Simulation summary

- cubic Ba2 Ir1 La1 O6 (Fm-3m, no. 225): r²SCAN shortest Ir–O bond length 1.96 Å, shortest La–O bond length 2.33 Å, shortest Ba–O bond length 3.04 Å
- monoclinic Al1 Cr2 Na3 S6 (C2/m, no. 12): r²SCAN shortest Al–S bond length 2.43 Å, shortest Cr–S bond length 2.44 Å, shortest Na–S bond length 2.82 Å
- Co(BC4N4)2·2H2O (C2): r2SCAN+rVV10 shortest O–H bond length 0.98 Å, shortest C–N bond length 1.15 Å, shortest B–C bond length 1.58 Å, shortest Co–O bond length 2.01 Å
- cubic Au1 Ca1 Pt4 (F-43m, no. 216): r²SCAN shortest Pt–Pt distance 2.66 Å, shortest Ca–Pt bond length 3.12 Å, shortest Pt–Au bond length 3.12 Å
- YCu5Au7 (Imm2): r²SCAN shortest Cu–Cu distance 2.56 Å, shortest Cu–Au bond length 2.59 Å, shortest Y–Au bond length 3.00 Å
- tetragonal Au2 Y1 Zn6 (P4/mmm, no. 123): r²SCAN shortest Au–Zn bond length 2.64 Å, shortest Zn–Zn distance 2.71 Å, shortest Y–Au bond length 3.08 Å
- NaBaSb (P-62m): r2SCAN+rVV10 shortest Na–Sb bond length 3.24 Å, shortest Ba–Sb bond length 3.55 Å
- triclinic Na8 O11 Sn4 (P1, no. 1): r²SCAN shortest Sn–O bond length 2.09 Å, shortest Na–O bond length 2.28 Å
- cubic Ir1 Nb1 Ta2 (Fm-3m, no. 225): r²SCAN shortest Ta–Ir bond length 2.79 Å, shortest Ta–Nb bond length 2.79 Å
- Y6RuGa2 (P-62m): r²SCAN shortest Y–Ru bond length 2.92 Å, shortest Y–Ga bond length 2.99 Å
- trigonal Br6 Li1 Np1 Pb1 (P-31c, no. 163): r2SCAN+U shortest Li–Br bond length 2.78 Å, shortest Np–Br bond length 2.91 Å, shortest Pb–Br bond length 3.05 Å
- orthorhombic Fe1 Ir1 Nb1 Ni1 (Pmmm, no. 47): r²SCAN shortest Fe–Ir bond length 2.66 Å, shortest Nb–Ni bond length 2.66 Å